Computed values

Q: What does r2SCAN with HSE06 band edges give for the O<sub>i</sub> defect in La<sub>3</sub>YO<sub>6</sub> (R-3) (in the growth regime where the defect forms most readily)?
A: The E<sub>form</sub> (E<sub>F</sub> at midgap) is 0.03 eV.

Q: What does r2SCAN with HSE06 band edges give for the As<sub>Sb</sub> defect in SbO(AsO<sub>4</sub>) (P2<sub>1</sub>2<sub>1</sub>2<sub>1</sub>) (in the growth regime where the defect forms most readily)?
A: The E<sub>form</sub> (E<sub>F</sub> at midgap) is 0.33 eV.